{"formula": "cubic Hf₃InB", "sg": "#221", "xc": "optB88-vdW", "calculated E_gap [eV]": 0.00}